Simulation summary

According to DFT (r2SCAN), an In atom (neighbours O at 2.07, 2.07, 2.08 and 2.10 Å; nearest metal Zn at 3.09 Å; 2.3 Å from the defect) at an O vacancy holding one H (charge 0; as H on metal; the missing O was bonded to 3 In and 1 Ga; nearest metals In at 1.9 Å, Zn at 2.1 Å, In at 2.3 Å, Ga at 3.0 Å and Ga at 3.5 Å) in amorphous InGaZnO4 of low density (5.53 g/cm³) (remark: not checked against measurements; a learned potential made the glass; this method's Ga and In couplings were 30 to 70% too small in two measured radicals; the isotropic part lacks core polarization; this form is never the stable one in HSE06) has a ¹¹⁵In Fermi contact hyperfine coupling of 489 MHz, a smallest-magnitude principal value of the ¹¹⁵In hyperfine tensor of 481 MHz, a principal ¹¹⁵In hyperfine coupling constant of intermediate magnitude of 482 MHz and a ¹¹⁵In hyperfine coupling tensor principal component (largest in magnitude) of 504 MHz.
According to r2SCAN + Kubo-Greenwood on PBEsol geometries, randomly distributed Re vacancies in Re2Al (I4/mmm) (concentration 9% on the rhenium sublattice, 6.2 per 100 sites overall, frozen ions, orientationally averaged) (remark: not checked against measurements) has a ρ0 of 143 μΩ·cm and a residual electrical resistivity normalized by defect concentration of 23 μΩ cm per % of sites.
According to DFT (r2SCAN), Zr5CdPb3 (P63/mcm) (crystal structure from r2SCAN) has a ρ₀λ product along a (constant mean free path approximation) of 45.7 ×10⁻¹⁶ Ω m², a ρ₀λ product along c (constant mean free path approximation) of 11.7 ×10⁻¹⁶ Ω m² and a ratio λ/⟨σ⟩ of mean free path to direction-averaged conductivity (constant λ) of 23.2 ×10⁻¹⁶ Ω m².
At the PBE0-D3(BJ)//ωB97X-D3(BJ) level, gaseous AlMe2(OH) (name: hydroxodimethylaluminium) (remark: not checked against measurements; the ion is at best metastable) shows an adiabatic electron affinity (EA_a) of -0.04 eV and a vertical detachment energy of the anion of 0.67 eV.